First-principles data

With HSEsol, we obtain for the (11-20) surface of CdInSbSe (R3m) (9.0 Å film) a theoretical smallest direct gap of 1.673 eV.
With revTPSS, we obtain for a neutral Hf vacancy defect in TiHfN2 (I41/amd, no. 141) (32-atom supercell) a density of states within about 0.4 eV of the Fermi level of 0.370 states/eV per atom.
With DFT (LDA), we obtain for neutral interstitial H in Zn4LaMg8 (I4/mmm, no. 139) (52-atom supercell) (remark: doubtful) a density of states within about 0.4 eV of the Fermi level of 0.304 states/eV per atom.
With BEEF-vdW, we obtain for the (11-20) facet of Al5Co2 (R-3m, no. 166) (6.9 Å thick) a density of states within about 0.2 eV of the Fermi level of 0.667 states/eV per atom, a spin polarisation near the Fermi level of -28.11 % and a largest spin moment on one atom of 1.227 μB.
Calculations on NiCo2Fe3 (P3m1, no. 156) with MEAM (force field) (remark: not the ground state) yield an elastic constant C44 of 58.41 GPa, a Poisson's ratio (Hill average) of 0.346, a longitudinal speed of sound in a polycrystal of 5.870 km/s, a transverse speed of sound in a polycrystal of 2.848 km/s and an elastic Debye temperature of 423.2 K.
With DFT-PBEsol, we obtain for Co-site Cu (site 3 of 3) in Sn2Co3Ti2 (R3m, no. 160) (1 out of 12) a lattice constant a of 4.200 Å, a lattice constant c of 20.39 Å, a mean distance from the doped site to its 14 nearest neighbours of 2.758 Å and a change in volume per atom of 0.518 %.
Calculations on Heusler InPd2Sc with rVV10 yield a volume of 18.1 Å³ per atom.
With r²SCAN+SOC, we obtain for the (100) facet of In3B2PAs4 (Imm2, no. 44) (5.7 Å thick) a work function of 4.76 eV.
With DFT-HSE06, we obtain for the (100) surface of Bi2O2Se (C2/c) (8.3 Å film) a mean distance to the nearest neighbour of 2.270 Å, a distance between the film's outermost nuclei of 6.336 Å and a shortest distance between two atoms of 2.095 Å.
Calculations on the (11-20) surface of CrTiHfN3 (P3m1) (7.7 Å film) with DFT-PBEsol (remark: not the ground state) yield a mean distance to the nearest neighbour of 2.024 Å, a distance between the film's outermost nuclei of 6.171 Å and a shortest distance between two atoms of 1.958 Å.
With DFT-PBEsol, we obtain for a neutral Ti vacancy defect in Nb4TiC4 (I4/m, no. 87) (pure-element reservoirs, 36-atom supercell) a formation energy of 4.07 eV.
With r²SCAN+SOC, we obtain for Bi-site Te (next to 4 Bi and 4 La) in Bi2GaLa (P6/mmm, no. 191) (1 out of 24) (remark: doubtful: it includes the strain energy of another functional's geometry) a substitution energy of -0.77 eV.